Relaxed structures from a DFT study of interstitial Ru in Al8SbAs7 (F-43m)

They can include metastable forms and reference structures, such as a clean host or a free molecule. Learned potentials proposed many of the starting structures, and made any amorphous part.

A periodic cell (Al32As28RuSb4, charge +2), relaxed in r2SCAN:
65
Lattice="0 11.485 0 -11.485 0 0 0 0 11.485" pbc="T T T"
As -5.73 0.01 0.03
Sb -5.746 5.737 0.009
As -11.472 5.752 0.03
Al -4.27 1.453 1.416
Al -7.289 4.192 1.436
Al -1.429 4.293 1.42
Al -10.028 7.211 1.417
Al -4.176 7.305 1.441
Al -7.188 10.052 1.42
Al -10.006 1.475 1.508
Al -1.466 10.016 1.503
As -8.597 0.003 2.885
As -2.863 0.016 2.878
As -11.478 2.885 2.885
As -5.709 2.947 2.878
As -2.925 5.722 2.902
As -8.534 5.772 2.879
Ru -5.699 5.782 2.859
As -11.466 8.618 2.877
As -5.759 8.556 2.902
Al -1.41 1.429 4.327
Al -7.245 1.525 4.265
Al -9.956 4.237 4.266
Al -1.5 7.276 4.268
Al -4.206 9.981 4.268
Al -10.053 10.071 4.327
Al -4.246 4.256 4.422
Al -7.225 7.235 4.422
Sb -5.737 0.005 5.721
Sb -11.478 5.745 5.721
As -5.727 5.754 5.739
As -11.47 0.011 5.756
As -2.833 2.84 5.792
As -8.607 2.874 5.772
As -8.641 8.649 5.792
As -2.845 8.636 5.773
Al -10.048 1.433 7.191
Al -7.181 4.3 7.189
Al -4.274 7.207 7.184
Al -1.408 10.073 7.192
Al -4.249 1.478 7.258
Al -1.466 4.261 7.254
Al -10.003 7.232 7.257
Al -7.22 10.015 7.254
As -8.598 0.021 8.618
As -2.86 0 8.62
As -11.46 2.883 8.619
As -5.739 2.884 8.633
As -8.597 5.743 8.633
As -2.859 5.761 8.624
As -11.481 8.621 8.62
As -5.72 8.622 8.625
Al -1.469 1.494 9.977
Al -4.195 4.231 10.001
Al -7.251 7.286 10.001
Al -9.988 10.013 9.977
Al -7.165 1.425 10.064
Al -10.056 4.317 10.064
Al -1.401 7.178 10.057
Al -4.303 10.08 10.057
Sb -11.477 0.005 11.478
As -8.645 2.836 11.47
As -2.836 2.865 11.482
As -8.617 8.646 11.483
As -2.83 8.651 11.46

A periodic cell (Al32As28RuSb4, charge +4), relaxed in r2SCAN with forces of up to 0.10 eV/Å left:
65
Lattice="0 11.485 0 -11.485 0 0 0 0 11.485" pbc="T T T"
Sb -5.699 5.728 0.022
As -8.58 8.552 0.011
As -3.018 2.822 0.122
Ru -1.144 1.516 1.145
Al -1.404 4.35 1.403
Al -10.084 7.168 1.418
Al -7.185 10.044 1.418
Al -4.485 1.391 1.512
Al -10.004 1.609 1.467
Al -7.239 4.25 1.495
Al -4.223 7.26 1.507
Al -1.619 9.998 1.616
As -8.67 0.003 2.807
As -8.602 5.782 2.834
As -2.951 0.048 2.947
As -5.796 2.889 2.92
As -2.879 5.713 2.878
As -11.475 8.641 2.857
As -5.77 8.614 2.874
As -0.12 2.823 3.015
Al -7.286 1.48 4.227
Al -9.885 4.297 4.246
Al -1.509 7.261 4.223
Al -4.334 4.304 4.332
Al -7.171 7.17 4.324
Al -4.31 9.951 4.311
Al -10.057 10.069 4.304
Al -1.513 1.392 4.479
As -5.742 5.747 5.741
Sb -0.024 5.73 5.697
As -8.612 8.629 5.708
Sb -5.79 0.025 5.786
As -8.63 2.843 5.754
As -2.922 2.889 5.792
As -2.877 8.614 5.77
As 0 11.457 5.762
Al -7.151 4.303 7.149
Al -10.092 1.427 7.168
Al -1.496 4.249 7.236
Al -9.937 7.209 7.18
Al -4.326 7.169 7.17
Al -7.238 9.959 7.237
Al -1.419 10.044 7.183
Al -4.228 1.479 7.282
As -8.6 0.047 8.595
As -5.755 2.842 8.627
As -11.458 2.905 8.614
As -8.578 5.731 8.577
As -2.836 5.781 8.599
As -5.71 8.628 8.611
As -0.012 8.552 8.577
As -2.81 0.002 8.668
Al -9.803 9.821 9.802
Al -4.245 4.295 9.884
Al -7.182 7.208 9.937
Al -1.473 1.611 10.003
Al -10.024 4.345 10.021
Al -7.171 1.427 10.087
Al -1.419 7.167 10.08
Al -4.307 10.069 10.056
Sb -11.421 11.194 11.413
As -8.615 2.905 11.454
As -11.471 5.731 11.469
As -2.858 8.639 11.47
As -5.766 11.457 11.481

A periodic cell (Al32As28RuSb4, charge +4, atomic moments summing to 1.6 μB), relaxed in r2SCAN with forces of up to 0.11 eV/Å left:
65
Lattice="0 11.485 0 -11.485 0 0 0 0 11.485" pbc="T T T"
As -8.642 2.888 0.005
As -2.966 2.91 0.038
As -11.457 5.74 0.016
Sb -5.734 5.74 0.04
As -8.571 8.587 0.037
As -2.878 8.619 0.007
As -5.741 11.483 0.013
Ru -1.265 1.573 1.204
Al -10.06 7.178 1.442
Al -7.159 10.069 1.443
Al -4.403 1.413 1.491
Al -10.011 1.585 1.52
Al -7.244 4.238 1.506
Al -1.402 4.393 1.463
Al -4.241 7.253 1.518
Al -1.56 9.933 1.578
As -8.663 11.482 2.847
As -2.83 0.093 2.913
As -5.752 2.892 2.902
As -2.885 5.73 2.9
As -8.577 5.79 2.852
As -11.464 8.62 2.887
As -5.737 8.634 2.881
As -0.112 2.85 3.055
Al -7.249 1.489 4.231
Al -1.49 7.248 4.248
Al -9.863 4.323 4.279
Al -4.323 4.313 4.347
Al -7.146 7.191 4.333
Al -4.247 9.96 4.293
Al -10.06 10.063 4.33
Al -1.474 1.42 4.541
Sb -5.733 0.011 5.737
Sb -0.016 5.732 5.736
As -8.601 8.631 5.724
As -8.605 2.843 5.754
As -2.92 2.9 5.822
As -5.733 5.755 5.754
As -2.846 8.616 5.767
As -11.466 11.457 5.803
Al -10.053 1.427 7.188
Al -7.159 4.32 7.158
Al -9.933 7.231 7.21
Al -4.306 7.186 7.169
Al -7.206 9.981 7.221
Al -1.413 10.04 7.198
Al -4.264 1.494 7.281
Al -1.486 4.248 7.265
As -8.561 0.039 8.598
As -5.78 2.849 8.636
As -11.442 2.893 8.628
As -8.587 5.734 8.601
As -2.825 5.796 8.608
As -5.707 8.63 8.61
As -0.011 8.573 8.619
As -2.858 11.464 8.646
Al -9.792 9.856 9.826
Al -1.495 1.558 9.928
Al -4.306 4.354 9.855
Al -7.196 7.235 9.942
Al -7.179 1.432 10.109
Al -10.029 4.344 10.051
Al -1.419 7.17 10.11
Al -4.317 10.054 10.078
Sb -11.443 11.275 11.418

A periodic cell (Al32As28RuSb4, charge +4, atomic moments summing to 3 μB), relaxed in r2SCAN:
65
Lattice="0 11.485 0 -11.485 0 0 0 0 11.485" pbc="T T T"
As -2.91 2.892 0.042
Sb -5.737 5.718 0.006
As -8.584 8.574 0.015
Al -4.439 1.447 1.443
Ru -1.367 1.41 1.428
Al -1.449 4.449 1.447
Al -10.071 7.178 1.427
Al -7.179 10.06 1.422
Al -9.955 1.551 1.541
Al -7.254 4.235 1.481
Al -4.257 7.255 1.488
Al -1.531 9.933 1.529
As -8.596 5.772 2.836
As -2.924 0.029 2.899
As -5.771 2.892 2.892
As -0.053 2.944 2.933
As -2.916 5.756 2.894
As -11.475 8.62 2.876
As -5.769 8.612 2.851
As -8.65 11.459 2.863
Al -7.241 1.479 4.238
Al -1.495 7.249 4.241
Al -9.826 4.336 4.337
Al -4.34 4.319 4.329
Al -7.164 7.17 4.314
Al -4.296 9.885 4.311
Al -10.062 10.042 4.327
Al -1.454 1.449 4.427
As -5.748 5.748 5.744
Sb -0.03 5.716 5.727
As -8.61 8.608 5.718
Sb -5.737 11.479 5.728
As 0.001 11.476 5.744
As -8.594 2.828 5.769
As -2.907 2.892 5.76
As -2.85 8.596 5.767
Al -10.071 1.418 7.175
Al -4.248 1.489 7.248
Al -7.153 4.312 7.169
Al -9.941 7.227 7.221
Al -4.318 7.165 7.169
Al -7.215 9.961 7.216
Al -1.427 10.064 7.171
Al -1.493 4.228 7.256
As -8.581 0.018 8.575
As -5.76 2.842 8.613
As -11.465 2.868 8.625
As -8.608 5.712 8.599
As -2.842 5.766 8.597
As -5.728 8.602 8.604
As -0.02 8.592 8.591
As -2.883 11.457 8.622
Al -9.812 9.856 9.847
Al -1.518 1.524 9.939
Al -4.29 4.315 9.887
Al -10.056 4.324 10.045
Al -7.212 7.214 9.957
Al -4.334 10.041 10.049
Al -7.179 1.419 10.065
Al -1.43 7.176 10.066
Sb -11.424 11.355 11.378
As -8.643 2.867 11.461
As -11.477 5.755 11.472
As -2.884 8.62 11.466
As -5.757 11.47 11.475

A periodic cell (Al32As28RuSb4, atomic moments summing to 1.7 μB), relaxed in r2SCAN:
65
Lattice="0 11.485 0 -11.485 0 0 0 0 11.485" pbc="T T T"
Al -4.301 1.429 1.418
Al -1.425 4.305 1.421
Al -10.055 7.181 1.419
Al -7.179 10.059 1.421
Al -9.999 1.484 1.494
Al -7.253 4.228 1.473
Al -4.228 7.256 1.476
Al -1.488 9.995 1.492
As -2.866 0.006 2.867
As -5.728 2.851 2.868
As -0.004 2.868 2.869
Ru -5.718 5.746 2.882
As -2.846 5.735 2.87
As -8.631 5.752 2.867
As -11.477 8.617 2.867
As -5.746 8.638 2.868
As -8.615 11.479 2.87
Al -1.425 1.424 4.306
Al -7.24 1.489 4.251
Al -9.995 4.244 4.251
Al -4.276 4.277 4.348
Al -7.199 7.202 4.341
Al -1.487 7.242 4.253
Al -4.239 9.996 4.252
Al -10.057 10.054 4.308
As -11.48 0 5.741
As -8.609 2.874 5.744
Sb 0 5.741 5.744
As -2.864 8.618 5.746
Sb -5.74 11.484 5.741
As -2.855 2.849 5.754
As -5.735 5.745 5.761
As -8.628 8.623 5.752
Al -10.048 1.432 7.169
Al -4.253 1.482 7.242
Al -1.486 4.248 7.238
Al -7.174 4.308 7.176
Al -9.999 7.229 7.24
Al -4.302 7.18 7.173
Al -7.232 9.994 7.236
Al -1.427 10.054 7.171
As -8.611 0.007 8.608
As -11.473 2.87 8.609
As -5.745 2.868 8.614
As -8.615 5.737 8.614
As -2.865 5.746 8.61
As -5.736 8.616 8.611
As -0.005 8.615 8.611
As -2.867 11.475 8.612
Al -1.487 1.489 9.983
Al -4.235 4.238 9.986
Al -7.246 7.247 9.987
Al -1.428 7.17 10.049
Al -9.993 9.995 9.984
Al -4.312 10.053 10.05
Al -7.173 1.428 10.05
Al -10.052 4.307 10.052
Sb -5.74 5.744 11.449
As -5.74 0.001 11.477
As -8.623 2.857 11.475
As -2.86 2.868 11.48
As -11.48 5.742 11.477
As -8.616 8.621 11.482
As -2.859 8.622 11.469
Sb 0 11.483 11.477

A periodic cell (Al32As28RuSb4, charge -2), relaxed in r2SCAN:
65
Lattice="0 11.485 0 -11.485 0 0 0 0 11.485" pbc="T T T"
As -5.751 0.014 0.025
Sb -0.011 0.008 0.01
As -8.61 2.865 0.019
As -2.882 2.882 0.013
As -0.012 5.746 0.014
As -2.859 8.612 0.019
Al -1.441 4.318 1.442
Al -10.034 7.182 1.433
Al -7.186 10.035 1.447
Al -4.322 1.44 1.45
Al -9.996 1.503 1.504
Al -7.227 4.287 1.488
Al -4.275 7.234 1.495
Al -1.507 9.998 1.508
As -8.626 0.01 2.87
As -2.891 0.005 2.893
As -5.754 2.87 2.874
As -0.012 2.883 2.884
As -2.876 5.74 2.875
As -8.605 5.76 2.895
As -5.758 8.601 2.897
As -0.019 8.611 2.86
Al -1.449 1.441 4.324
Al -7.241 1.485 4.282
Al -10.001 4.272 4.268
Al -4.292 4.278 4.292
Al -1.496 7.231 4.274
Al -4.283 9.994 4.285
Al -10.124 10.094 4.27
Al -7.19 7.179 4.413
As -8.66 8.735 5.581
As -5.68 5.699 5.688
As -0.025 0.015 5.753
As -8.608 2.899 5.755
As -2.871 2.873 5.754
Sb -11.435 5.803 5.784
As -2.892 8.603 5.758
Sb -5.798 11.447 5.802
Al -10.039 1.436 7.178
Al -4.278 1.488 7.242
Al -1.483 4.286 7.229
Al -7.191 4.414 7.192
Al -4.402 7.179 7.19
Al -1.446 10.038 7.188
Al -9.837 7.286 7.265
Ru -7.296 7.281 7.286
Al -7.286 9.851 7.29
As -2.87 0.01 8.628
As -5.752 2.9 8.609
As -0.014 2.865 8.611
As -2.89 5.759 8.609
As -11.471 8.616 8.602
As -8.61 11.48 8.614
As -8.703 5.607 8.697
As -5.581 8.724 8.663
Al -7.269 7.281 9.834
Al -7.176 1.438 10.042
Al -1.502 1.504 9.996
Al -4.266 4.272 10.002
Al -1.429 7.182 10.036
Al -9.996 9.997 9.997
Al -10.102 4.258 10.105
Al -4.27 10.093 10.121
Sb -5.784 5.803 11.435
As -8.601 8.614 11.47

A periodic cell (Al32As28RuSb4, charge -1, atomic moments summing to 0.8 μB), relaxed in r2SCAN with forces of up to 0.13 eV/Å left:
65
Lattice="0 11.485 0 -11.485 0 0 0 0 11.485" pbc="T T T"
As -5.748 0.018 0.017
Sb -0.029 0.026 0.032
As -2.884 2.894 0.017
As -0.001 5.762 0.002
As -8.628 8.633 0.013
As -2.87 8.62 0.011
Al -4.314 1.441 1.447
Al -1.431 4.326 1.433
Al -10.044 7.181 1.449
Al -7.175 10.042 1.44
Al -9.999 1.526 1.497
Al -7.23 4.258 1.493
Al -4.276 7.235 1.484
Al -1.516 9.998 1.518
As -8.608 0.027 2.84
As -2.899 0.006 2.901
As -5.737 2.872 2.88
As -0.015 2.894 2.885
As -8.612 5.736 2.882
As -2.863 5.754 2.864
As -5.751 8.606 2.884
As -0.009 8.621 2.871
Al -10.097 10.139 4.25
Al -1.446 1.441 4.316
Al -7.221 1.467 4.265
Al -10.003 4.27 4.275
Al -4.287 4.305 4.289
Al -1.481 7.234 4.275
Al -4.285 9.991 4.287
Al -7.19 7.171 4.35
As -8.699 8.658 5.552
As -8.615 2.854 5.725
As -2.88 2.871 5.739
As -5.718 5.707 5.722
As -0.016 0.018 5.75
Sb -11.449 5.787 5.801
As -2.881 8.605 5.751
Sb -5.82 11.413 5.818
Al -10.045 1.434 7.181
Al -4.266 1.465 7.222
Al -7.153 4.267 7.155
Al -1.492 4.258 7.231
Al -4.346 7.172 7.192
Al -1.439 10.042 7.177
Al -9.911 7.342 7.273
Al -7.326 9.852 7.326
Ru -7.384 7.361 7.383
As -2.839 0.028 8.61
As -11.481 2.876 8.613
As -5.723 2.854 8.617
As -8.608 5.574 8.606
As -2.88 5.736 8.615
As -0.013 8.635 8.632
As -8.63 11.483 8.632
As -5.551 8.662 8.697
Al -7.27 7.342 9.908
Al -7.18 1.434 10.046
Al -1.494 1.525 10.001
Al -4.275 4.27 10.006
Al -1.448 7.182 10.046
Al -10.02 10.015 10.022
Al -10.081 4.291 10.082
Al -4.247 10.137 10.098
As -8.612 2.875 11.483
Sb -5.802 5.79 11.45

A periodic cell (Al32As28RuSb4, charge +1, atomic moments summing to 0.9 μB), relaxed in r2SCAN:
65
Lattice="0 11.485 0 -11.485 0 0 0 0 11.485" pbc="T T T"
Sb -11.48 0.003 0.004
As -5.73 0.011 0.002
As -2.839 2.866 0.011
Sb -5.749 5.731 0.046
As -11.47 5.751 0.002
As -8.616 8.642 0.01
Al -4.285 1.435 1.422
Al -1.41 4.304 1.424
Al -10.046 7.196 1.422
Al -7.177 10.072 1.424
Al -9.999 1.482 1.51
Al -7.284 4.197 1.495
Al -4.183 7.299 1.496
Al -1.475 10.006 1.508
As -8.604 0.001 2.882
As -2.859 0.017 2.877
As -11.48 2.878 2.881
As -5.719 2.875 2.878
As -2.852 5.736 2.884
As -8.606 5.762 2.878
Ru -5.699 5.782 2.888
As -11.464 8.622 2.877
As -5.746 8.63 2.884
Al -1.414 1.431 4.321
Al -7.238 1.496 4.267
Al -9.985 4.244 4.268
Al -1.476 7.263 4.268
Al -4.219 10.005 4.268
Al -10.051 10.068 4.32
Al -4.243 4.259 4.357
Al -7.222 7.239 4.356
As -5.721 5.76 5.707
As -11.471 0.011 5.751
Sb -5.735 0.004 5.752
As -8.607 2.874 5.756
As -2.84 2.851 5.776
Sb -11.478 5.748 5.752
As -8.631 8.641 5.776
As -2.844 8.637 5.757
Al -10.045 1.436 7.184
Al -7.17 4.311 7.16
Al -4.281 7.201 7.163
Al -1.411 10.07 7.187
Al -4.247 1.493 7.261
Al -1.479 4.258 7.258
Al -9.988 7.235 7.261
Al -7.223 10.002 7.258
As -8.601 0.019 8.62
As -2.858 0.002 8.622
As -11.462 2.88 8.62
As -5.736 2.902 8.63
As -8.58 5.745 8.63
As -2.874 5.758 8.624
As -11.479 8.623 8.622
As -5.723 8.607 8.625
Al -1.472 1.495 9.988
Al -4.209 4.242 10.025
Al -7.239 7.271 10.025
Al -9.987 10.01 9.989
Al -7.165 1.439 10.057
Al -10.042 4.316 10.057
Al -1.415 7.18 10.054
Al -4.301 10.067 10.054
As -8.631 2.85 11.481
As -2.843 8.638 11.471

A periodic cell (Al32As28RuSb4, charge +3, atomic moments summing to 0.9 μB), relaxed in r2SCAN with forces of up to 0.17 eV/Å left:
65
Lattice="0 11.485 0 -11.485 0 0 0 0 11.485" pbc="T T T"
Sb -5.713 5.718 0.019
As -8.588 8.563 0.013
As -2.876 8.618 0.003
As -5.773 11.456 0.002
As -3.042 2.827 0.107
Ru -1.132 1.62 1.132
Al -10.007 1.606 1.449
Al -1.399 4.342 1.397
Al -10.088 7.175 1.429
Al -7.187 10.041 1.43
Al -4.475 1.386 1.517
Al -7.24 4.244 1.496
Al -4.241 7.236 1.503
Al -1.59 9.97 1.587
As -8.672 0.009 2.817
As -8.602 5.778 2.834
As -2.917 0.041 2.914
As -5.799 2.882 2.921
As -2.873 5.705 2.87
As -5.76 8.605 2.869
As -0.007 8.619 2.875
As -0.106 2.828 3.04
Al -7.278 1.474 4.249
Al -1.505 7.235 4.24
Al -9.884 4.297 4.257
Al -4.328 4.3 4.326
Al -7.17 7.173 4.317
Al -4.29 9.95 4.288
Al -10.071 10.063 4.3
Al -1.519 1.387 4.471
Sb -5.75 0.003 5.747
As -5.74 5.746 5.738
Sb -0.02 5.719 5.712
As -8.61 8.633 5.708
As -8.627 2.841 5.76
As -2.923 2.882 5.796
As -2.872 8.606 5.758
As -0.005 11.457 5.769
Al -10.086 1.423 7.175
Al -1.498 4.244 7.237
Al -7.156 4.306 7.153
Al -9.947 7.219 7.182
Al -4.32 7.173 7.168
Al -7.223 9.979 7.221
Al -1.432 10.042 7.185
Al -4.25 1.473 7.276
As -8.591 0.034 8.588
As -5.761 2.841 8.624
As -11.455 2.908 8.613
As -8.578 5.746 8.577
As -2.837 5.777 8.598
As -5.711 8.633 8.607
As -0.015 8.563 8.585
As -2.819 0.009 8.67
Al -9.822 9.85 9.82
Al -4.258 4.296 9.883
Al -7.183 7.219 9.947
Al -1.451 1.606 10.006
Al -10.024 4.353 10.021
Al -7.178 1.423 10.082
Al -1.431 7.174 10.084
Al -4.303 10.062 10.068
Sb -11.435 11.223 11.433
As -8.615 2.908 11.451
As -11.47 5.739 11.468

A periodic cell (Al32As28RuSb4, charge +3, atomic moments summing to 2.3 μB), relaxed in r2SCAN with forces of up to 0.11 eV/Å left:
65
Lattice="0 11.485 0 -11.485 0 0 0 0 11.485" pbc="T T T"
As -2.968 2.896 0.031
Sb -5.745 5.729 0.009
As -8.588 8.581 0.012
Ru -1.292 1.522 1.307
Al -1.421 4.376 1.446
Al -10.067 7.169 1.424
Al -7.184 10.057 1.426
Al -4.408 1.411 1.455
Al -10.032 1.59 1.515
Al -7.242 4.223 1.483
Al -4.267 7.243 1.504
Al -1.555 9.908 1.541
As -8.577 5.777 2.83
As -8.678 11.475 2.831
As -2.891 0.004 2.887
As -5.763 2.87 2.891
As -2.899 5.729 2.88
As -11.477 8.598 2.878
As -5.755 8.63 2.869
As -0.068 2.925 3.022
Al -7.26 1.476 4.233
Al -1.506 7.237 4.25
Al -9.85 4.347 4.301
Al -4.334 4.306 4.325
Al -7.157 7.182 4.313
Al -10.068 10.044 4.315
Al -4.273 9.95 4.302
Al -1.462 1.425 4.426
As -5.742 5.746 5.74
Sb -0.021 5.723 5.731
As -8.612 8.613 5.717
Sb -5.75 11.482 5.741
As -8.604 2.844 5.751
As -2.914 2.872 5.767
As -2.86 8.606 5.765
As -11.483 11.464 5.755
Al -10.069 1.424 7.167
Al -1.491 4.219 7.239
Al -7.157 4.313 7.162
Al -9.957 7.231 7.216
Al -4.315 7.171 7.164
Al -7.221 9.966 7.219
Al -1.424 10.051 7.182
Al -4.255 1.486 7.266
As -8.576 0.031 8.574
As -11.461 2.872 8.622
As -5.756 2.855 8.623
As -8.6 5.726 8.591
As -2.831 5.77 8.583
As -5.726 8.607 8.605
As -0.008 8.593 8.605
As -2.861 11.462 8.645
Al -4.286 4.345 9.887
Al -9.82 9.891 9.854
Al -1.493 1.552 9.983
Al -10.042 4.329 10.036
Al -7.216 7.222 9.961
Al -7.179 1.428 10.073
Al -1.424 7.165 10.071
Al -4.328 10.04 10.059
Sb -11.454 11.272 11.405
As -8.646 2.87 11.468
As -11.475 5.734 11.478
As -2.894 8.592 11.467
As -5.76 11.468 11.477

A periodic cell (Al32As28RuSb4, charge -2), relaxed in r2SCAN with forces of up to 0.14 eV/Å left:
65
Lattice="0 11.485 0 -11.485 0 0 0 0 11.485" pbc="T T T"
As -8.616 2.849 0.026
As -2.86 2.865 0.016
As -11.478 5.725 0.016
Sb -5.741 5.731 0.016
As -8.599 8.603 0.022
As -2.845 8.617 0.045
As -5.737 11.473 0.008
Sb -0.044 11.421 0.076
Al -4.357 1.474 1.417
Al -10 7.115 1.427
Al -10.008 1.459 1.519
Al -7.235 4.235 1.521
Al -1.423 4.293 1.475
Al -4.237 7.226 1.516
Al -7.159 10.04 1.47
Al -1.528 9.949 1.685
As -2.936 0.135 2.803
As -11.326 8.564 2.817
As -0.011 2.833 2.912
As -5.744 2.879 2.906
As -8.594 5.72 2.908
As -2.837 5.756 2.899
As -5.712 8.618 2.901
As -8.61 11.465 2.899
Al -1.442 1.308 4.342
Al -7.221 1.459 4.283
Al -10.011 4.233 4.282
Al -4.269 4.304 4.333
Al -7.156 7.182 4.334
Al -1.508 7.379 4.251
Al -10.101 10.034 4.338
Al -4.101 9.954 4.259
Ru -1.545 9.974 4.324
Sb -0.023 5.776 5.724
Sb -5.689 11.439 5.731
As -11.367 0.068 5.79
As -2.846 2.841 5.759
As -8.602 2.862 5.773
As -5.74 5.715 5.766
As -8.609 8.609 5.764
As -2.964 8.485 5.895
Al -1.432 10.031 7.032
Al -10.017 1.45 7.242
Al -4.237 1.469 7.249
Al -1.475 4.25 7.237
Al -7.168 4.292 7.194
Al -9.996 7.223 7.248
Al -7.221 9.996 7.244
Al -4.363 7.112 7.267
As -11.476 2.867 8.649
As -5.738 2.855 8.634
As -8.608 5.723 8.63
As -0.005 8.628 8.596
As -2.832 11.458 8.596
As -2.858 5.723 8.656
As -5.744 8.615 8.658
As -8.606 11.474 8.656
Al -1.481 1.449 10.021
Al -4.239 4.232 10.015
Al -7.237 7.229 10.012
Al -10.017 9.978 10.026
Al -7.171 1.416 10.079
Al -10.047 4.296 10.08
Al -1.416 7.193 10.071
Al -4.266 10.05 10.071

A periodic cell (Al32As28RuSb4, charge -2), relaxed in r2SCAN with forces of up to 0.12 eV/Å left:
65
Lattice="0 11.485 0 -11.485 0 0 0 0 11.485" pbc="T T T"
As -2.811 2.792 0.028
Sb -5.671 5.643 0.034
Sb -11.378 11.353 0.096
Al -4.317 1.391 1.446
Al -1.401 4.289 1.436
Al -10.068 7.119 1.404
Al -7.114 10.024 1.404
Al -9.916 1.507 1.518
Al -7.208 4.186 1.524
Al -4.211 7.177 1.522
Al -1.537 9.909 1.53
Ru -9.456 9.443 2.061
As -8.64 5.671 2.804
As -5.665 8.61 2.831
As -8.459 0.137 2.863
As -11.468 2.849 2.871
As -5.703 2.829 2.915
As -2.854 5.663 2.897
As -0.156 8.493 2.921
As -2.872 11.466 2.883
Al -8.012 8.009 3.461
Al -9.94 4.209 4.246
Al -1.433 1.423 4.301
Al -7.152 1.457 4.35
Al -1.499 7.118 4.328
Al -4.215 9.927 4.263
Al -10.07 10.041 4.342
Al -4.341 4.317 4.385
As -0.009 0.013 5.729
As -5.79 5.792 5.655
As -2.854 2.842 5.751
As -8.563 2.853 5.771
Sb -11.43 5.658 5.789
As -8.643 8.645 5.796
As -2.857 8.551 5.777
Sb -5.669 11.41 5.811
Al -7.066 4.328 7.122
Al -4.341 7.06 7.13
Al -10.023 1.41 7.154
Al -9.942 7.197 7.247
Al -1.404 10.012 7.151
Al -4.177 1.446 7.28
Al -1.464 4.174 7.27
Al -7.208 9.926 7.27
As -5.703 2.838 8.605
As -8.56 5.679 8.6
As -2.855 5.692 8.603
As -5.7 8.535 8.619
As -11.479 8.573 8.593
As -8.582 11.481 8.591
As -11.444 2.798 8.652
As -2.801 11.421 8.655
Al -9.932 9.93 9.933
Al -7.149 1.417 10.034
Al -4.183 4.167 9.999
Al -10.023 4.298 10.039
Al -7.153 7.112 9.993
Al -1.436 7.141 10.024
Al -4.308 10.002 10.049
Al -1.4 1.387 10.067
As -8.511 8.558 11.325
As -0.009 5.719 11.438
As -5.722 11.475 11.445
As -8.582 2.863 11.452
As -2.876 8.559 11.462

A periodic cell (Al32As28RuSb4, charge -1, atomic moments summing to 0.8 μB), relaxed in r2SCAN with forces of up to 0.23 eV/Å left:
65
Lattice="0 11.485 0 -11.485 0 0 0 0 11.485" pbc="T T T"
As -5.82 0.042 0.01
As 0.001 5.702 0.002
Sb -5.734 5.764 0.055
Sb -0.093 11.394 0.058
Al -4.361 1.451 1.434
Al -1.476 4.299 1.43
Al -10.084 7.172 1.434
Al -7.248 10.066 1.421
Al -10.055 1.455 1.482
Al -7.27 4.239 1.477
Al -4.184 7.305 1.526
Ru -4.137 9.84 1.524
Al -1.66 9.856 1.52
As -8.67 0.002 2.885
As -2.888 0.168 2.894
As -5.794 2.874 2.882
As -0.018 2.88 2.862
As -8.65 5.728 2.862
As -2.887 5.719 2.891
As -5.922 8.623 2.876
As -0.039 8.588 2.879
Al -4.19 9.939 4.136
Al -7.25 1.456 4.265
Al -1.404 1.453 4.33
Al -9.999 4.226 4.25
Al -4.339 4.291 4.313
Al -7.23 7.125 4.325
Al -1.5 7.196 4.273
Al -10.092 10.029 4.309
As -2.905 2.837 5.741
As -8.636 8.596 5.732
As -2.884 8.596 5.739
Sb -5.722 11.418 5.7
As -8.628 2.846 5.756
As -5.76 5.736 5.751
Sb -0.005 5.698 5.766
As -0.029 11.463 5.756
Al -10.079 1.411 7.181
Al -4.284 1.444 7.238
Al -1.521 4.197 7.236
Al -7.193 4.296 7.175
Al -9.987 7.21 7.231
Al -4.34 7.191 7.189
Al -7.242 9.976 7.227
Al -1.483 10.037 7.19
As -0.029 2.827 8.632
As -5.764 2.865 8.607
As -8.623 5.713 8.627
As -2.892 5.716 8.582
As -11.48 8.602 8.576
As -5.766 8.623 8.647
As -2.926 11.445 8.65
As -8.636 11.471 8.606
Al -7.214 1.435 10.025
Al -1.528 1.441 10.019
Al -4.281 4.263 10.002
Al -1.35 7.083 9.962
Al -7.242 7.214 10.012
Al -10.033 9.991 10
Al -10.07 4.271 10.053
Al -4.327 10.012 10.175
As -2.831 8.433 11.279
As -8.65 2.836 11.479
As -2.904 2.868 11.474
As -8.652 8.601 11.472

A periodic cell (Al32As28RuSb4, charge -1, atomic moments summing to 0.8 μB), relaxed in r2SCAN with forces of up to 0.11 eV/Å left:
65
Lattice="0 11.485 0 -11.485 0 0 0 0 11.485" pbc="T T T"
Sb -5.717 5.792 0.009
Al -4.325 1.44 1.416
Al -1.351 4.23 1.362
Al -10.084 7.173 1.405
Al -7.191 10.063 1.388
Al -9.973 1.48 1.465
Al -7.228 4.264 1.456
Al -1.498 10.001 1.456
Al -4.193 7.255 1.58
As -2.818 5.586 2.718
As -8.665 5.721 2.825
As -0.022 8.614 2.844
As -8.611 11.474 2.849
As -2.888 11.482 2.834
As -11.475 2.822 2.859
As -5.742 2.897 2.851
As -5.891 8.594 2.867
Al -7.227 1.496 4.221
Al -10.032 4.255 4.236
Ru -4.083 7.262 4.247
Al -1.619 7.286 4.187
Al -4.19 9.89 4.196
Al -1.476 1.424 4.293
Al -4.3 4.399 4.279
Al -7.282 7.153 4.297
Al -10.076 10.05 4.28
As -11.479 0.023 5.717
As -8.626 2.875 5.715
As -2.895 2.893 5.708
As -5.851 5.731 5.708
Sb -0.062 5.793 5.672
As -8.659 8.627 5.733
Sb -5.719 11.45 5.664
As -2.825 8.772 5.889
Al -4.295 7.173 7.036
Al -10.049 1.442 7.147
Al -4.259 1.476 7.182
Al -7.197 4.276 7.178
Al -1.501 4.266 7.192
Al -10.021 7.219 7.207
Al -7.223 9.996 7.191
Al -1.335 10.099 7.231
As -8.608 0.004 8.577
As -2.873 0.004 8.594
As -5.737 2.86 8.596
As 0.001 2.883 8.572
As -8.618 5.737 8.587
As -2.9 5.75 8.559
As -11.469 8.596 8.637
As -5.739 8.593 8.552
Al -7.178 1.428 10.024
Al -1.496 1.501 9.957
Al -10.051 4.308 10.016
Al -4.26 4.274 9.978
Al -7.224 7.238 9.964
Al -1.479 7.163 10.028
Al -9.973 9.994 9.979
Al -4.322 10.03 10.01
Sb -11.48 0.009 11.45
As -8.608 2.875 11.448
As -0.004 5.737 11.433
As -2.877 2.864 11.452
As -8.617 8.605 11.468
As -2.891 8.615 11.466
As -5.743 11.482 11.451
